First-principles data

decomposition of adsorbed BH2N(C(CH3)(NCH3))(CH3) to adsorbed BHN(C(CH3)(NCH3))(CH3) and adsorbed H over Co(0001)
functional: rev-vdW-DF2
length of the breaking B-H bond in the transition state: 1.86 Å
magnitude of the TS imaginary frequency with the slab atoms held fixed: 657 1/cm
net adsorbate charge at the transition state from Bader analysis: -0.68 e
ZPE difference between transition state and initial state: -0.14 eV

splitting of surface-bound BH into adsorbed boron and hydrogen atoms on Ru(0001)
functional: rev-vdW-DF2
length of the breaking B-H bond in the transition state: 1.97 Å
magnitude of the TS imaginary frequency with the slab atoms held fixed: 483 1/cm
net adsorbate charge at the transition state from Bader analysis: -0.04 e
ZPE difference between transition state and initial state: -0.06 eV

the reaction BH3* → BH2* + H* on Mo(110) precovered with 5.3 Cl per nm², 1.12 nm² cell
functional: rev-vdW-DF2
length of the breaking B-H bond in the transition state: 1.80 Å
magnitude of the TS imaginary frequency with the slab atoms held fixed: 628 1/cm
net adsorbate charge at the transition state from Bader analysis: -0.84 e
ZPE difference between transition state and initial state: -0.08 eV

loss of one H atom from adsorbed BH2N(CH3)2 to the W(110) surface, leaving BHN(CH3)2* and H*
functional: rev-vdW-DF2
length of the breaking B-H bond in the transition state: 2.11 Å
magnitude of the TS imaginary frequency with the slab atoms held fixed: 581 1/cm
net adsorbate charge at the transition state from Bader analysis: -0.82 e
ZPE difference between transition state and initial state: -0.12 eV